RbScSe2 (P-3m1)
functional: DFT-LDA
mh* (harmonic average over directions): 0.354 mₑ

Ba2ScAgO4 (P4/mmm)
functional: DFT-LDA
mh* (harmonic average over directions): 0.848 mₑ
Hill-averaged shear modulus GH: 37.11 GPa
Young's modulus E in the Hill approximation: 99.25 GPa
elastic stiffness c11: 190.2 GPa
elastic stiffness c12: 56.74 GPa

CdZn2SeTe2 (P3m1)
functional: r2SCAN meta-GGA
mh* (harmonic average over directions): 0.247 mₑ

ordered AgBr0.75I0.25 (I-42m)
functional: DFT-LDA
mh* (harmonic average over directions): 0.384 mₑ
Hill-averaged shear modulus GH: 4.15 GPa
Young's modulus E in the Hill approximation: 12.04 GPa
elastic stiffness c11: 43.81 GPa
elastic stiffness c12: 39.91 GPa
elastic stiffness c13: 39.94 GPa

ordered Sc0.5In0.25Al0.25N (P2/m)
functional: WC
remark: doubtful
mh* (harmonic average over directions): 0.463 mₑ

Pb2CaSnTe4 (P2/m)
functional: AM05
remark: doubtful
mh* (harmonic average over directions): 0.081 mₑ

cubic perovskite BaSiO3
functional: DFT-LDA
remark: doubtful
mh* (harmonic average over directions): 0.630 mₑ

ZnCN2 (R-3m)
functional: mBEEF
remark: doubtful
mh* (harmonic average over directions): 0.890 mₑ

MgAgGaTe3 (Cm)
functional: SCAN
remark: doubtful
mh* (harmonic average over directions): 0.588 mₑ

K2LaYTe4 (P2/m)
functional: vdW-DF-cx
mh* (harmonic average over directions): 0.394 mₑ

Sr2SnS4 (P21/m)
functional: DFT (PBEsol)
mh* (harmonic average over directions): 0.554 mₑ

InPO2S2 (P1)
functional: r2SCAN meta-GGA
mh* (harmonic average over directions): 1.290 mₑ